| compound | case | functional | DOS near E_F (about ±0.2 eV) [states/eV per atom] | avg. Fermi velocity v_F [10⁵ m/s] |
|---|---|---|---|---|
| silver (Ag) | P = 12 GPa | WC | 0.249 | 14.59 |